According to r2SCAN, trigonal Y2ZrN3 in #164 (pressurized to 8 GPa) (remark: without LO-TO splitting) has a top zone-centre optical mode of 533 cm-1.

At the HSE06 level, hexagonal AuAg in #187 (remark: doubtful: it includes the strain energy of another functional's geometry) shows a formation energy of 0.0 eV per atom. Measurements on Ag0.5Au0.5 (alloy, Fm-3m) find a formation enthalpy of -0.95 kcal/mol (solid solution).